Computed values

According to r2SCAN+U, BaMn(SeO4)2 (R-3) has a root-mean-square displacement of Ba along one axis at 0 K of 0.042 Å, a root-mean-square displacement of Mn along one axis at 0 K of 0.046 Å, a root-mean-square displacement of Se along one axis at 0 K of 0.038 Å and a root-mean-square displacement of O along one axis at 0 K of 0.065 Å. At the r2SCAN meta-GGA level, La2MnO2Se2 (Cmc21) shows a root-mean-square displacement of La along one axis at 0 K of 0.034 Å, a root-mean-square displacement of Mn along one axis at 0 K of 0.053 Å, a root-mean-square displacement of O along one axis at 0 K of 0.057 Å and a root-mean-square displacement of Se along one axis at 0 K of 0.045 Å. According to r2SCAN+U, Fe2O4Sr (P21/m) has a root-mean-square displacement of Sr along one axis at 0 K of 0.038 Å, a root-mean-square displacement of Fe along one axis at 0 K of 0.039 Å and a root-mean-square displacement of O along one axis at 0 K of 0.054 Å. According to r2SCAN+rVV10, MgZrSe3 (P21/m) has a root-mean-square displacement of Mg along one axis at 0 K of 0.062 Å, a root-mean-square displacement of Zr along one axis at 0 K of 0.041 Å and a root-mean-square displacement of Se along one axis at 0 K of 0.043 Å. According to r2SCAN meta-GGA, alpha-Ti (P63/mmc) has a root-mean-square displacement of Ti along one axis at 0 K of 0.046 Å. At the r2SCAN meta-GGA level, Cu2InGaS4 (I-4) shows a root-mean-square displacement of Cu along one axis at 0 K of 0.053 Å, a root-mean-square displacement of In along one axis at 0 K of 0.041 Å, a root-mean-square displacement of Ga along one axis at 0 K of 0.043 Å and a root-mean-square displacement of S along one axis at 0 K of 0.050 Å. At the r2SCAN meta-GGA level, trirutile lithium hexafluorotitanate shows a root-mean-square displacement of Li along one axis at 0 K of 0.091 Å, a root-mean-square displacement of Ti along one axis at 0 K of 0.042 Å and a root-mean-square displacement of F along one axis at 0 K of 0.064 Å. At the r2SCAN meta-GGA level, zinc diselenite (Pbcn) shows a root-mean-square displacement of Zn along one axis at 0 K of 0.045 Å, a root-mean-square displacement of Se along one axis at 0 K of 0.039 Å and a root-mean-square displacement of O along one axis at 0 K of 0.064 Å. According to r2SCAN+rVV10, gamma-magnesium silver antimonide has a root-mean-square displacement of Mg along one axis at 0 K of 0.067 Å, a root-mean-square displacement of Ag along one axis at 0 K of 0.046 Å and a root-mean-square displacement of Sb along one axis at 0 K of 0.041 Å. At the r2SCAN meta-GGA level, AlB14Li (Imma) shows a root-mean-square displacement of Li along one axis at 0 K of 0.122 Å, a root-mean-square displacement of Al along one axis at 0 K of 0.051 Å and a root-mean-square displacement of B along one axis at 0 K of 0.050 Å. According to r2SCAN+rVV10, AgRb2Se4V (Fddd) has a root-mean-square displacement of Rb along one axis at 0 K of 0.058 Å, a root-mean-square displacement of Ag along one axis at 0 K of 0.052 Å, a root-mean-square displacement of V along one axis at 0 K of 0.044 Å and a root-mean-square displacement of Se along one axis at 0 K of 0.050 Å. According to r2SCAN meta-GGA, Ru2Si2Th (I4/mmm) has a root-mean-square displacement of Th along one axis at 0 K of 0.030 Å, a root-mean-square displacement of Ru along one axis at 0 K of 0.032 Å and a root-mean-square displacement of Si along one axis at 0 K of 0.045 Å.